Simulation summary

compound	space group	method	magnetic moment [μB/atom]
YAsS	Cmce	r2SCAN meta-GGA	0.0
Li$_{7}$O$_{2}$Cl$_{3}$	I4/mmm	r2SCAN+rVV10	0.0
cesium magnesium sulfide Cs$_{2}$MgS$_{3}$	P-1	GGA-PBEsol	0.0
SiO$_{2}$	I-42d	r2SCAN meta-GGA	0.0
thallium oxide Tl$_{2}$O	P-3m1	optB86b-vdW	0.0
Sr$_{3}$MgCdAs$_{2}$Se$_{2}$	P2/m	r2SCAN+rVV10	0.0
Li3BiZn2O6	Fddd	r2SCAN+rVV10	0.0
Ni$_{5}$O$_{2}$(OH)$_{4}$F$_{2}$	P2/m	r2SCAN+U	0.1
chromium boride Cr$_{5}$B$_{4}$	Immm	r2SCAN meta-GGA	0.0
Cu(N$_{2}$)(AsF$_{6}$)	P2$_{1}$2$_{1}$2$_{1}$	r2SCAN meta-GGA	0.0
Ba$_{7}$Ca$_{16}$GeBr$_{48}$	P31m	r2SCAN0	0.0
Ir2TlAs2	I4/mmm	GGA-PBEsol	0.0